Simulation summary

## gas-phase reaction cyclo[C(O)CH2CHCHCHCHCHCH] → cyclo[C(O)CH2CHCHCHCHCCH] + H
ωB97M-V//PBE0-D3(BJ) results
remark: not checked against measurements; a species has a lower, rearranged form
reaction enthalpy at 298 K: 408.5 kJ/mol

## the gas-phase oxidative addition Ru(PhEt) + HCl → RuH(PhEt)Cl, PhEt: ethylbenzene
r²SCAN-D4//ωB97X-D3(BJ) (ωB97X-V for some structures) results
remark: the same calculation in ωB97M-V missed its lab check on transition metals' reaction enthalpies
reaction enthalpy at 298 K: -263.2 kJ/mol